Calculated properties

r2SCAN meta-GGA predicts that CeCd3 in Fm-3m has a volume dependence of the magnetic moment, ∂ln m/∂ln V of 0.40 and a bulk modulus B of 58.9 GPa.
r2SCAN meta-GGA gives triclinic AuRuP2O8 in P-1, No. 2 a volume dependence of the magnetic moment, ∂ln m/∂ln V of -0.03 and a bulk modulus B of 49.8 GPa.
r2SCAN meta-GGA predicts that monoclinic Ru2GaSr6O12 in C2/m, No. 12 has a volume dependence of the magnetic moment, ∂ln m/∂ln V of 0.07 and a bulk modulus B of 130 GPa.
r2SCAN+rVV10 predicts that 1T-CrSe2 has a volume dependence of the magnetic moment, ∂ln m/∂ln V of 0.44 and a bulk modulus B of 46.2 GPa.
r2SCAN meta-GGA gives cubic InIrCoZr in F-43m, No. 216 a volume dependence of the magnetic moment, ∂ln m/∂ln V of 0.94 and a bulk modulus B of 173 GPa.
r2SCAN meta-GGA predicts that V4Mo3Cr in P4/mmm has a volume dependence of the magnetic moment, ∂ln m/∂ln V of 7.24 and a bulk modulus B of 192 GPa.
r2SCAN meta-GGA gives monoclinic Cu2Pt8Ni in C2/m, No. 12 a volume dependence of the magnetic moment, ∂ln m/∂ln V of 2.22 and a bulk modulus B of 236 GPa.
r2SCAN meta-GGA predicts that tetragonal IrMn3La2Si4 in P-4m2, No. 115 has a volume dependence of the magnetic moment, ∂ln m/∂ln V of 0.70 and a bulk modulus B of 102 GPa.
r2SCAN meta-GGA gives LiMgPdSn-type GaCoFeCr a volume dependence of the magnetic moment, ∂ln m/∂ln V of 1.88 and a bulk modulus B of 132 GPa.
r2SCAN meta-GGA gives hexagonal Bi2Ti7 in P-62m, No. 189 a volume dependence of the magnetic moment, ∂ln m/∂ln V of 7.51 and a bulk modulus B of 89.8 GPa.
r2SCAN meta-GGA predicts that tetragonal ZnCo2Nb in P4/mmm, No. 123 has a volume dependence of the magnetic moment, ∂ln m/∂ln V of 1.55 and a bulk modulus B of 166 GPa.
r2SCAN meta-GGA predicts that tetragonal BiPd2La5 in I4/mcm, No. 140 has a volume dependence of the magnetic moment, ∂ln m/∂ln V of 0.46 and a bulk modulus B of 49.8 GPa.